Simulation summary

At the HSE06+D3(BJ) level, MgSb2F8 (C2/m, monoclinic) (remark: doubtful) shows an average electron effective mass of 1.25 mₑ.